DFT results

## reaction Al(N(CH3)2)2(Me-amd)* → Al(N(CH3)2)(Me-amd)* + N(CH3)2* on Al/Cu-terminated θ-CuAl2(101), Me-amd: N,N'-dimethylacetamidinate
r²SCAN+rVV10//rev-vdW-DF2 results
remark: this method puts whole depositions too far uphill
reaction energy (each species adsorbed separately): -0.60 eV

## hydrogen loss from adsorbed CH4 (CH4* → CH3* + H*) on the Mo/Si-terminated (110) slab of tetragonal MoSi2
RPBE//rev-vdW-DF2 results
remark: not checked against measurements
reaction energy (each species adsorbed separately): 0.66 eV

## Al(CH3)2* + MoO2I2* → Al(CH3)2I* + MoO2I* on Mo(111)
r²SCAN+rVV10//rev-vdW-DF2 results
remark: this method puts whole depositions too far uphill; a bond is so stretched that an adsorbate may be little more than its pieces; a pose with a barely broken bond is lower
reaction energy (each species adsorbed separately): 0.37 eV

## the reaction CC(O)CC(CF2)O* → CCCC(CF2)O* + O* on Al/Cu-terminated η2-CuAl(001) (axes b < c < a)
RPBE//rev-vdW-DF2 results
remark: not checked against measurements
reaction energy (each species adsorbed separately): -0.70 eV

## the reaction CH2CNCCH* → CHCN* + CH2C* on Co/Si-terminated CoSi2(110)
r²SCAN+rVV10//rev-vdW-DF2 results
remark: not checked against measurements
reaction energy (each species adsorbed separately): 0.32 eV

## dissociation step *CNH → *NH + *C on the (110) facet of RuAl terminated by both Al and Ru
rev-vdW-DF2 results
remark: not checked against measurements
reaction energy (each species adsorbed separately): -0.60 eV

## reaction Zr(C2H5)CpCl2* + H* → ZrCpCl2* + C2H6* on Al-terminated D023-ZrAl3(110)
r²SCAN+rVV10//rev-vdW-DF2 results
remark: this method puts whole depositions too far uphill; a bond is so stretched that an adsorbate may be little more than its pieces
reaction energy (each species adsorbed separately): -0.65 eV

## the reaction Si3H8* + Cl* → SiH3SiH2SiH2* + HCl* on Ni/Si-terminated NiSi(111) precovered with 6.9 Cl per nm², 1.16 nm² cell
RPBE//rev-vdW-DF2 results
remark: not checked against measurements; an adsorbed state may be short-lived; the layer rearranges into a higher form than its reference, and a lower one may exist
reaction energy (each species adsorbed separately): 0.12 eV

## borophosphosilicate glass with a 3:2:14 molar ratio of boron to phosphorus to silicon (model composition Si28B6P4O75), reaction B-O + H2S → B-SH + H-O of one molecule with one B-O bond, at one 1.35 Å bond picked as typical, with the attacked B bonded to 3 O, and the leaving O to 1 B and 1 Si at an angle of 142° to the bond
r²SCAN on r²SCAN+rVV10 geometries results
remark: the same calculation in r2SCAN+rVV10 missed its lab check on reaction energies; the glass is a bond-switching model
reaction energy (from the free gas and the empty glass, negative if favourable): 1.20 eV

## the reaction NH3* + O* → NH2* + OH* on Rh(111) precovered with 9.9 O per nm², 1.01 nm² cell
r²SCAN+rVV10//rev-vdW-DF2 results
remark: not checked against measurements; the layer rearranges into a higher form than its reference, and a lower one may exist; the search may have missed a lower arrangement of the layer; the slab's lower magnetic state isn't used
reaction energy (each species adsorbed separately): 0.78 eV

## glassy SiO2 of low density, reaction Si-O + NH3 → Si-NH2 + H-O of one molecule with one Si-O bond, at one 1.63 Å bond picked as typical, with the attacked Si bonded to 4 O, and the leaving O to 2 Si at an angle of 136° to the bond
r²SCAN on r²SCAN+rVV10 geometries results
remark: the same calculation in r2SCAN+rVV10 missed its lab check on reaction energies; the glass is a bond-switching model
reaction energy (from the free gas and the empty glass, negative if favourable): 1.03 eV

## ZrO2 in non-crystalline form, reaction Zr-O + CH3OH → Zr-OCH3 + H-O of one molecule with one Zr-O bond, mean over 3 typical bonds
r²SCAN on r²SCAN+rVV10 geometries results
remark: the same calculation in r2SCAN+rVV10 missed its lab check on reaction energies; a learned potential made the glass; the search is unsure in glasses with a metal; many such bonds gave no path; at some sites the attacked bond doesn't fully break
reaction energy (from the free gas and the empty glass, negative if favourable): 2.74 eV

## reaction Hf(CpH)Cl* → HfCl* + CpH* on Hf/N-terminated HfN(100)
optB88-vdW//rev-vdW-DF2 results
remark: this method puts whole depositions too far uphill
reaction energy (each species adsorbed separately): 0.92 eV

## H-passivated InN(0001), except at the reaction site, reaction Ga(CH3)3(g) + NH2* → NH(Ga(CH3)2)* + CH4(g) (exchange with a surface group; the two bonds swap partners) at a surface In atom, H on three top atoms in four, a neighbouring In bears H, 1.30 nm² cell
r²SCAN+rVV10 results
remark: not checked against measurements; other bonds change too; the surface rearranged as it relaxed
reaction energy (from the separated reactants to the separated products): -0.78 eV
reaction energy (from the separated reactants to the adsorbed products, before desorption): -0.91 eV
desorption energy of the gaseous product: 0.13 eV

## CH3NCH* dissociation to CH3N* + CH* on Ni2Al3(10-11)-Al
optB88-vdW//rev-vdW-DF2 results
remark: not checked against measurements
reaction energy (each species adsorbed separately): -1.15 eV

## bare bixbyite-type In2O3(111), ligand transfer O* + NbF5 → O-NbF4* + F*, which hands F to a top In atom (originally bonded to 5 O), 1.78 nm² cell
RPBE//r²SCAN+rVV10 results
remark: not checked against measurements; a halogen has also taken the site of a surface O
reaction energy (from the separated reactants to the product, at the best site found): -0.64 eV